Calculated properties

TiCu in P3m1 was studied in PET-OMAD-S (machine-learned potential) (remark: without LO-TO splitting), where its top optical phonon equals 251 cm-1.